At the DFT (r2SCAN) level, SrPb2Al3Ge3H3 (R3) shows a hole eff. mass (directional harmonic avg.) of 0.772 mₑ and a maximum zone-centre vibrational frequency of the computational cell of 1417 cm⁻¹.

According to PBE+D3(BJ), a nanosheet of PdTiMoS6 (No. 8) (2 ML) has an average distance from each atom to its closest neighbor of 2.381 angstrom, a thickness d from the bottommost to the topmost atom of 9.241 angstrom and an average interlayer spacing of 5.607 angstrom.